First-principles data

Compound  Case  Theory  Remark  Result
CH3CH(CH2)CH3 adlayer on Al-terminated Al3Ti(110)  lateral cell area: 1.4 nm²  rev-vdW-DF2  -  work function (0.7 per nm²) 4.29 eV; mean Bader charge per adsorbate (0.7 per nm²) -0.71 e; work function (2.9 per nm²) 4.42 eV; mean Bader charge per adsorbate (2.9 per nm²) -0.70 e; work function (3.6 per nm²) 4.36 eV; mean Bader charge per adsorbate (3.6 per nm²) -0.69 e
thermal ALD of Rh on Rh(111) from Rh(EtCp)(CO)2, then HI, then H2  doses: 10 Pa for 2 s then 100 Pa for 10 s then 100 Pa for 10 s, with 5 s purges  a mean-field microkinetic model on r2SCAN+rVV10//rev-vdW-DF2 (worse than guessing on published processes)  this model missed its lab check; the model has no sink for the precursor's carbon, so any that stays limits growth; the slab's lower magnetic state isn't used; self-limited growth  net Rh growth per cycle (200 °C) 0.29 atoms/nm²; net Rh growth per cycle (300 °C) 3.0 atoms/nm²; net Rh growth per cycle (400 °C) 3.2 atoms/nm²